Simulation summary

DFT-HSE06 run on Zn3STe2 (space group I212121) finished: volume = 23 Å^3/atom